{"formula": "TaSnS4", "case": "Bi atom occupying a Ta lattice site in a sheet, 1-in-6 replacement", "xc": "PBEsol", "DOS within ~0.4 eV of E_F [states/eV per atom]": 0.253}
{"formula": "rocksalt indium(III) nitride", "case": "B atom occupying a N lattice site, 1-in-16 replacement", "xc": "PBEsol", "remark": "doubtful: the average over energy may be far from the value at the Fermi level itself, and can even change the other way", "DOS within ~0.4 eV of E_F [states/eV per atom]": 0.238}
{"formula": "C15 TaCo2", "case": "Nb atom occupying a Ta lattice site, 1-in-8 replacement", "xc": "PBE", "DOS within ~0.4 eV of E_F [states/eV per atom]": 1.466, "spin polarisation near the Fermi level [%]": -12.93, "maximum local spin moment [μB]": 0.378}
{"formula": "Sb4As3Br3", "sg": "P-1", "xc": "PBE+D3", "DOS within ~0.4 eV of E_F [states/eV per atom]": 0.208}